First-principles data

When tetragonal ZnNiLuSi2 in I-4m2, #119 is calculated with r2SCAN meta-GGA, the formation energy is -0.6 eV per atom.